First-principles data

ordered InGa₀.₅Al₀.₅O₃ in R3̄; DFT (PBEsol); lowest zone-center optical phonon frequency (negative if imaginary): 94.93 cm⁻¹; relative permittivity εr (electronic contribution, averaged over directions): 4.589; mean long-wavelength refractive index: 2.142
ordered Hg₀.₅Zn₀.₅Se₀.₅Te₀.₅(112̄0) surface in R3m, slab thickness = 6.5 Å; DFT-LDA; valence band maximum below the vacuum level: 5.5 eV
MgSc₂Ga₂(100) surface in P4/mbm, slab thickness = 10.9 Å; DFT (PBEsol); surface energy per unit area: 1.6 J/m^2
ordered W₀.₅Mo₀.₅Te₂ in Pmn2₁, 2D sheet, 4L; r²SCAN+SOC; density of states N(E) averaged over approximately EF ± 0.2 eV: 0.202 states/eV per atom